Calculated properties

Compound  Symmetry  Theory  Remark  E_form [eV per atom]
orthorhombic potassium silver fluoride K2AgF4  Cmmm, no. 65  DFT-PBE  -  -1.98
tetragonal magnesium hafnium tin oxide Mg2HfSnO6  P4/mmm, no. 123  DFT-PBEsol  -  -2.10
rhombohedral ordered In0.75Al0.25As0.25Sb0.75  R3m, no. 160  PBE+D4  -  -0.01
trigonal barium calcium tin oxide Ba2CaSn3O9  P-3m1, no. 164  DFT (LDA)  doubtful: it includes the strain energy of another functional's geometry  -2.54
cubic lanthanum lead tantalum oxide LaPb2TaO6  Fm-3m, no. 225  DFT-PBEsol  -  -2.24
Hg5STe4  I4/mmm  revTPSS  doubtful: it includes the strain energy of another functional's geometry  0.01
trigonal GeSSe  P3m1, no. 156  DFT (LDA)  -  -0.24
Fe13Si3  Pm-3m  SevenNet-0 (machine-learned potential)  -  -0.26
monoclinic niobium chromium nitride Nb3Cr2N5  C2/m, no. 12  RPBE  doubtful: it includes the strain energy of another functional's geometry  -0.82
RuCu  C2/m  DFT-PBEsol  -  0.24
orthorhombic lead tin titanium oxide Pb2SnTiO6  Amm2, no. 38  DFT-PBEsol  -  -1.95
trigonal zirconium platinum selenide ZrPt2Se6  P-3m1, no. 164  DFT-PBE  doubtful: it includes the strain energy of another functional's geometry  -0.69